Compound & System & Functional & Remark & Activation barrier with respect to the separately adsorbed reactants [eV] \\
\hline
chlorine-assisted activation H2* + Cl* → HCl* + H* on Ru(0001) precovered with 6.9 Cl per nm² & slab area 1.02 × 10⁻¹⁴ cm² per cell & r2SCAN+rVV10//rev-vdW-DF2 & the same calculation in rev-vdW-DF2 missed its lab check on clean surfaces' barriers & 1.03 \\
the reaction MoCl5* + Al* → MoCl4* + AlCl* on Mo(110) & - & optB88-vdW//rev-vdW-DF2 & the same calculation in rev-vdW-DF2 missed its lab check; close to its periodic image, so may depend on the cell's size; only an estimate, as no saddle converged; further bonds break past the saddle & 0.35 \\